When Nb$_2$Te (C2/m) is calculated with r2SCAN+D4, the formation energy per atom is -0.27 eV/atom.
We ran DFT (r2SCAN) on Rb2AgNbS4 (Fddd) and found that its density is 3.44 g/cm^3, its signed distance to the hull of all other phases (positive above) is -8 meV/atom and its cohesive energy per atom is 4.02 eV/atom.
We ran DFT (r2SCAN) on HfSn$_2$O$_6$ (Pnnm) and found that its modulus of rigidity is 102 GPa and its Young modulus is 263 GPa.
When Y$_3$S$_4$ (P6$_3$/m) is calculated with DFT (r2SCAN), the modulus of rigidity is 25 GPa and the Young modulus is 65 GPa.